DFT results

Co$_{3}$Ir (Imm2) by GGA-PBEsol -> density of states within about 0.4 eV of the Fermi level 1.170 states/eV per atom, spin polarisation near the Fermi level -11.05 %, largest spin moment on one atom 1.658 μB
γ'-MoC by GGA-PBEsol -> lattice constant a 2.892 Å, lattice constant c 11.31 Å, density 8.750 g/cm³, mean distance to the nearest neighbour 2.181 Å, mean distance from Mo to its 6 nearest neighbours 2.188 Å [observed: a = 2.932, c = 10.97 Å (γ', TiAs type, 298 K); MoC (phase not stated): density 8.5 g/cm³ (pycnometry)]
Au$_{2}$KAs (I-42d) by PET-OMat-S (machine-learned potential) -> formation energy -0.33 eV/atom
AlScCu$_{2}$O$_{4}$ (R-3m), 1/1 superlattice by MS2 -> onset of strong absorption (10 per μm) 2.327 eV, reflectance at 589 nm 24.00 %, refractive index at 589 nm 2.920, extinction coefficient at 589 nm 0.035, refractive index at 193 nm 1.799, extinction coefficient at 193 nm 0.788
Cd$_{2}$Zn$_{2}$S$_{2}$SeTe (C2), 1/1 superlattice by r²SCAN -> formation energy -0.75 eV/atom
SnZnTe$_{2}$ (P-3m1), 3/3 superlattice by r²SCAN -> density 6.607 g/cm³, mean distance to the nearest neighbour 2.995 Å, lattice constant a 4.259 Å, lattice constant c 21.08 Å, mean distance from Sn to its 6 nearest neighbours 3.121 Å, mean distance from Zn to its 6 nearest neighbours 2.930 Å
PdPtW (Imm2) by MS-B86bl -> density of states within about 0.4 eV of the Fermi level 0.527 states/eV per atom
CuHg2BSe2S2 (C2), 1 + 1 superlattice by SOGGA11-X -> calculated band gap 2.62 eV
Rb2K2ZnCdPbSn (Cm), 2 + 2 superlattice by HSE -> density 3.894 g/cm³, mean distance to the nearest neighbour 3.258 Å, lattice constant a 8.599 Å, lattice constant b 11.29 Å, lattice constant c 13.22 Å, β of the conventional cell 90.98 °
NiIrGe2 (P21/c), 2 + 2 superlattice by GGA-PBEsol -> reflectance at 589 nm 50.34 %, refractive index at 589 nm 3.729, extinction coefficient at 589 nm 2.770, refractive index at 193 nm 1.694, extinction coefficient at 193 nm 2.567
CuNiPtFe (I-4m2) by r2SCAN+rVV10 (remark: doubtful: it includes the strain energy of another functional's geometry) -> formation energy -0.20 eV/atom
Ir$_{7}$Ni$_{4}$Co (Cmmm) by HSE (remark: doubtful: it includes the strain energy of another functional's geometry) -> formation energy 0.19 eV/atom